r2SCAN meta-GGA run on Ba4 Bi2 Te1 [#122], (100) facet (remark: may be polar) finished: surface energy = 0.6 J/m2